First-principles data

a Si dangling bond (backed by two Si and one O) near the interface of SiO2 on Si0.75Ge0.25(001) strained to Si, 0.7 Å into the Si0.75Ge0.25 from interface 2, total charge +1, reaction: Si-H → bare Si + H in a nearby bond by HISS (remark: one path at one site in one model; the same calculation in HSE06 missed its lab check) => energy of the transition state relative to the neutral passivated site alone and a hole at the valence edge of Si0.75Ge0.25 2.60 eV, energy of the final state relative to the neutral passivated site alone and a hole at the valence edge of Si0.75Ge0.25 1.74 eV